formula & symmetry & method & exciton binding energy (lowest direct state) [eV] & 589 nm refractive index with excitonic contributions included \\
\hline
double perovskite Sr$_2$AlTaO$_6$ & Fm-3m & HSE06+BSE & 0.750 & 2.140 \\